## SnGeSeTe in R3m, no. 160
LDA results
calculated smallest direct gap: 0.278 eV

## Hf2ZrSnO8 in Cmmm, no. 65, under an applied pressure of 1.5 GPa
PBE results
volume: 12.7 Å³ per atom